gas-phase conversion of TiBr$_2$Cl$_2$ to TiBrCl$_3$ via protonolysis by HCl with release of HBr / transition-state theory with Eckart tunneling on ωB97M-V//ωB97X-D3(BJ) (remark: this method missed its lab check on rates) / log₁₀ of the second-order rate constant (cm³ molecule⁻¹ s⁻¹) in the infinite-pressure limit at 100 °C -21.8 / log₁₀ of the second-order rate constant (cm³ molecule⁻¹ s⁻¹) in the infinite-pressure limit at 200 °C -19.9 / log₁₀ of the second-order rate constant (cm³ molecule⁻¹ s⁻¹) in the infinite-pressure limit at 300 °C -18.6 / log₁₀ of the second-order rate constant (cm³ molecule⁻¹ s⁻¹) in the infinite-pressure limit at 400 °C -17.7
Mo(acac)3(ads) on Mo(110) at a precoverage of 9.1 O nm⁻², 1.75 nm² cell, acac: acetylacetonate / optB88-vdW//rev-vdW-DF2 (remark: the same calculation in rev-vdW-DF2 missed its lab check on clean surfaces) / adsorption energy E$_{ads}$ (negative = bound) -4.57 eV / adsorption energy relative to that on the clean surface (positive = destabilized) 1.93 eV
amorphous gallium zinc oxide with an atomic Ga:Zn ratio of 5:1, O atom (bonded to 2 Ga and 2 Zn at 1.90 to 2.10 Å), quenched, defect-free, sample ID 8 / LAK on r2SCAN geometries (remark: such values missed their lab check; a learned potential made the glass) / ¹⁷O C_Q 2.08 MHz
α-Al$_2$O$_3$ (space group R$\bar{3}$c), Si$_\text{Al}$–O$_\text{i}$ pair, charge -3, C1 symmetry, atom: the defect's Si, with 4 O as neighbours / r2SCAN meta-GGA (remark: may depend on the cell's size and k-points) / Einstein frequency along the stiffest axis (all other atoms fixed) 568 cm⁻¹ / ν̃_E (intermediate-stiffness axis, all other atoms fixed) 517 cm⁻¹ / lowest principal Einstein frequency of the atom with the rest of the lattice held fixed 475 cm⁻¹
missing O atom at the (010) 180° domain wall of ferroelectric orthorhombic Hf$_{0.5}$Zr$_{0.5}$O$_2$ (space group Pca2₁), with the tetragonal pattern kept and the polar layers in register, cations ordered in planes that alternate along c, at -2% biaxial strain across the polar axis, charge 0, defect at (0.25, 0.75, 0.25) of the non-polar parent's cell, 3-fold O site, one defect per 53 Å² of wall, wall moving with oxygen staying in its cation tetrahedron / r2SCAN+rVV10 (remark: not checked against measurements) / barrier to the wall stepping through the defect in the more favourable direction 0.110 eV / energy barrier for the domain wall to step through the defect in the harder direction 0.195 eV / overall activation energy for the domain wall to cross the defect, easier direction 0.255 eV / E$_a$ for domain-wall motion past the defect (overall, hard direction) 0.293 eV / activation energy for motion of an equal area of pristine domain wall 0.115 eV
A-type La$_2$O$_3$, Al$_\text{La}$–V$_\text{La}$ pair, -3 charge state, slightly distorted from Cs to C1 symmetry / PBEsol at r2SCAN's lattice / mean separation of the defect's aluminum atom from 4 neighbouring oxygen atoms 1.815 Å
Nb_4 cluster supported on a MoSe$_2$ monolayer, putative global minimum, unreacted with the surface / DFT (PBEsol) (remark: the same calculation in r2SCAN+rVV10 missed its lab check; rests on an intact structure that is metastable against reacting with the surface) / energy required to break up into separate 2- and 2-atom clusters on the surface 3.88 eV
cubic O$_3$Sc$_2$ (space group Ia$\bar{3}$), Pb$_\text{Sc}$ defect, Wyckoff 8a site, 6-fold coordinated by O, mean neighbour distance 2.12 Å / r2SCAN with HSE06 band edges (remark: such peaks were too low in GaN; this method missed its lab check on levels) / peak emission energy E$_{em}$ for electron capture at charge 0 (if radiative) 2.03 eV
wurtzite GaN doped with 33.3% Lu on the cation sites, (0001) film under +2% biaxial strain, one quasirandom Ga$_{32}$Lu$_{16}$N$_{48}$ supercell, lowest of the unconstrained polarization-reversal paths found, 48 f.u. reversed / r2SCAN+rVV10 (remark: not checked against measurements) / barrier height for polarization switching 67.0 meV per formula unit
rearranged form of α-cristobalite SiO2(101) with NH2, after adsorbing 2.5 HCl per nm², removal of one surface atom as H2O(g), 1.63 nm² cell / rev-vdW-DF2//r2SCAN+rVV10 (remark: not checked against measurements; an upper bound; the surface is metastable, as it has a lower form) / minimum removal energy over the sites sampled, any ligands coming from the surface 2.55 eV
F-covered InP(110) at a coverage of 16.3 F atoms/nm², starting from the clean surface, periodic surface cell, 1.47 nm² in area / r2SCAN+rVV10 (remark: a rebuilt layer, which a real surface needn't reach) / number of broken back bonds per cell 10
initially bare TiN(100), after adding 8.4 O per nm², one impact of a neutral 25 eV Ar atom, 0° incidence, line of flight 1.91 Å from O located 0.2 Å above the top and 0.89 Å from N located 2.0 Å under the top, surface temperature 0 K / RPBE on r2SCAN geometries (remark: not checked against measurements; one trajectory, not a mean) / net impact-induced energy change after slab relaxation, counting departed species at rest and taking the unimpacted slab plus free projectile as zero 2.70 eV
amorphous HfO2 with 6.7 OH per nm², N atom (bonded to 2 C and Al) of intact adsorbed Al(NMe2)3, coverage 0.84 per nm² / HSE06 ΔSCF on r2SCAN+rVV10 geometries (remark: its lab check passed, but had no case like this; one small patch, and a learned potential made the glass; at best metastable, as a reacted form is lower) / N 1s BE (vs. E$_{vac}$ of the adsorbate-free surface, one-point calibration to experiment) 402.48 eV
unsupported 8-cation-layer (011) slab cleaved from ferroelectric o-Hf$_{0.5}$Zr$_{0.5}$O$_2$ (Pca21), P along c, Hf and Zr ordered on alternate planes, F⁻ adsorption on the positive side and F-for-O substitution on the negative side, 2 of each per 37 Å² / r2SCAN+rVV10 (remark: not checked against measurements; it may have no barrier to the lower form; only metastable; the k-mesh can miss a band edge) / electron affinity χ of the positively poled surface, referenced to the bulk conduction band minimum 1.62 eV / E$_{vac}$ − E$_{CBM}$(bulk) at the negative polar face 1.39 eV
interstitial Rh in amorphous As$_2$Se$_3$, charge state +3, E$_F$ at midgap, averaged over the lowest-energy site of each cell / PBEsol on r2SCAN geometries (remark: not checked against measurements; a learned potential made the glass; the guest binds to a flaw of the glass in some cells) / formation energy in the Rh-rich limit (bulk Rh reference) 0.46 eV / dissolution energy with respect to a free Rh atom -6.22 eV
the reaction Co(EtCp)2* → Co(cyclo[C(CHCH3)CHCHCHCH])(EtCp)* + H* on Si-terminated CoSi2(111) precovered with 6.1 Co per nm², 1.49 nm² cell / optB88-vdW//rev-vdW-DF2 (remark: the same calculation in rev-vdW-DF2 missed its lab check on clean surfaces' barriers; it binds differently on the clean surface) / ΔE$_{TS}$ relative to the clean surface (gas-phase reference for both) -1.03 eV
rutile GeO$_2$, Mn$_\text{Ge}$ defect, charge -1, spin 2, about D2h symmetry, nucleus: Ge with 6 O at 1.85 to 1.93 Å, 2.86 Å from the atom with the most spin, mean of 2 alike / HSE06 hybrid DFT (remark: the isotropic part lacks core polarization) / isotropic hyperfine coupling A$_{iso}$ of the ⁷³Ge nucleus -3.89 MHz / uniaxial part (A∥ − A$_{iso}$)/2 of the Ge-73 hyperfine tensor -0.17 MHz
extra O atom at an interstitial site near the amorphous HfO$_2$/amorphous InGa$_3$Zn$_2$O$_8$ interface, 0.7 Å from interface 1 in a-HfO$_2$, bonded to 2 O for q = +2 and to 2 Hf + 2 Zn for q = -2 / TASK (remark: one site in one model; shallow levels aren't counted; includes a wider rearrangement of the stack) / stable charge state at the VBM of amorphous InGa$_3$Zn$_2$O$_8$ 2 e / q(E$_F$ = E$_{CBM}$), a-InGa$_3$Zn$_2$O$_8$ -2 e
amorphous In-Ga-Zn oxide (In:Ga:Zn = 1:3:2), O atom (neighbours Ga at 1.87 Å (which has 4 O), Zn at 2.13 Å (5 O), Ga at 2.19 Å (5 O), In at 2.26 Å (6 O); 2.6 Å from the defect) at an O vacancy (charge +2; the missing O was bonded to 1 In and 2 Ga; nearest metals In at 2.2 Å, Ga at 2.4 Å, Ga at 2.8 Å, Ga at 2.9 Å and Zn at 3.0 Å), 1 eV broadening, energy scale calibrated to ZnO's measured peak / LAK with a full core hole on r2SCAN geometries (remark: not checked against measurements; a learned potential made the glass) / O K-edge XAS peak cross-section (1st of 4 peaks) 1.22 Mb / O K-edge XANES peak height (absolute cross section, 2nd of 4 peaks) 0.52 Mb / O K-edge absorption cross section at the 3rd of 4 peaks 0.73 Mb / peak absorption cross section σ$_{peak}$ at the oxygen K edge (4th peak out of 4) 0.64 Mb
Zr(MeCp)(CH3) adsorbed on Si-terminated ZrSi2(021) (axes c < a < b) / rev-vdW-DF2 / shortest interfacial Zr–Si bond, adsorbate Zr to surface Si 2.63 Å / shortest Zr(adsorbate)–Zr(surface) bond length 3.30 Å / shortest interfacial C–Zr bond, adsorbate C to surface Zr 2.62 Å / shortest interfacial H–Zr bond, adsorbate H to surface Zr 2.25 Å / longest Zr-C bond length in the adsorbate 2.54 Å / r$_{max}$(C–C), adsorbate-internal bonds 1.50 Å
antipolar orthorhombic (Pbca) ZrO2 with Y on 6.25% of the cation sites and V on 6.25% of the cation sites, stress-free, one quasi-random Zr28Y2V2O64 cell / r2SCAN+rVV10 / cell volume per cation 33.51 Å³
reaction [As(H$_3$SiO$_4$)(OH)$_2$] + H$_4$SiO$_4$ ⇌ [As(H$_3$SiO$_4$)$_2$(OH)] + H$_2$O in aqueous solution, ligand, in any protonation state: silicate / PBE0-D3(BJ)/SMD//B3LYP-D4 with no outer waters (remark: not checked against measurements, and ωB97M-V/SMD's mean absolute error on binding constants is 9.3 log units) / log K at 25 °C -0.7
sinoite (N$_2$OSi$_2$), Co$_\text{Si}$ defect, N↑ − N↓ equivalent to 5 μB at q = 0 and 4 μB at q = -1 / HISS (remark: the carrier changes its orbital on the way; a real capture probably passes through an excited state; such barriers missed their lab check, and real ones can be far lower) / non-radiative hole-capture barrier by Marcus theory, starting from charge state -1 0.08 eV
AlN, Ge$_\text{Al}$–Ti$_\text{Al}$ pair, charge +1, spin 1/2, about Cs symmetry, nucleus: Al with 4 N at 1.87 to 1.90 Å, 3.16 Å from the atom with the most spin, mean of 2 alike / DD-PBE0 on HSE06 geometries / quadrupole coupling constant C$_Q$(²⁷Al) 2.15 MHz / local spin population from Voronoi analysis 0.003 electrons